crystal; space group; system; theory; work function φ [eV]
InAl5; P4/mmm, #123; (110) slab, 10.4 Å film; r2SCAN+rVV10; 4.26